Computed values

Q: What does r²SCANh, Reuss's bound, as under hydrostatic pressure give for Ca2CuO3 in Immm, #71?
A: The B0 is 123 GPa.

Q: What does DFT-r2SCAN give for NiAs-type AuSn?
A: The formation enthalpy is -0.13 eV per atom.
Experimentally, it has a formation enthalpy of -30.5 kJ/mol, or -0.158 eV/atom (hexagonal, 298 K).